Calculated properties

[r²SCAN+D3(BJ)-ATM] Hf2GaN (R3m), (11-20) surface, 9.5 Å film (remark: doubtful: it includes the strain energy of another functional's geometry): surface energy = 2.20 J/m²
[r²SCAN+SOC] YZr5N6(010) slab (C2/m), 14.6 Å slab (remark: doubtful: it includes the strain energy of another functional's geometry): surface energy = 2.98 J/m²
[HSE] Zr6MoRh(100) slab (I4/mmm), 7.0 Å slab (remark: doubtful: it includes the strain energy of another functional's geometry): surface energy = 1.66 J/m²
[r²SCAN] NiRhF6 (R-3), (10-10) surface, 5.7 Å film: surface energy = 0.58 J/m²
[GGA-PBEsol] nickel metasilicate (NiSiO3) (C2/c), (001) slab, 9.7 Å slab (remark: doubtful: the cells may differ in a second way, such as a distortion that only some of them made, so their differences needn't come from the stated change): surface energy = 1.09 J/m²
[r²SCAN] ScPdAg(010) slab (Cmcm), 13.7 Å slab: surface energy = 1.72 J/m²
[HSE] W6Ag(001) slab (C2/m), 10.5 Å slab (remark: doubtful: it includes the strain energy of another functional's geometry): surface energy = 4.54 J/m²
[r²SCAN+rVV10] BaMnPF(100) slab (P4/nmm), 3.9 Å slab: surface energy = 0.87 J/m²
[r²SCAN] TaNi4Ga (C2/m), (100) surface, 4.2 Å film: surface energy = 1.98 J/m²
[r²SCAN+SOC] WPd3Cu2(110) slab (P4/mmm), 7.8 Å slab (remark: doubtful: it includes the strain energy of another functional's geometry): surface energy = 2.05 J/m²
[GGA-PBEsol] SrScSn(100) slab (P4/nmm), 4.8 Å slab: surface energy = 0.85 J/m²
[r²SCAN] CaNi2Ga(10-10) slab (P6_3/mmc), 10.6 Å slab: surface energy = 1.72 J/m²
[GGA-PBEsol] V11Ir(001) slab (Immm), 6.2 Å slab: surface energy = 3.08 J/m²
[HSE] Rb2LiRhH6(11-20) slab (P-3m1), 5.9 Å slab: surface energy = 0.29 J/m²
[BLYP] Nb2CSb(11-20) slab (R-3m), 6.5 Å slab (remark: doubtful: it includes the strain energy of another functional's geometry): surface energy = 1.30 J/m²
[vdW-DF-C09] CaZr4Zn5(110) slab (P4/mmm), 4.7 Å slab (remark: doubtful: it includes the strain energy of another functional's geometry): surface energy = 1.91 J/m²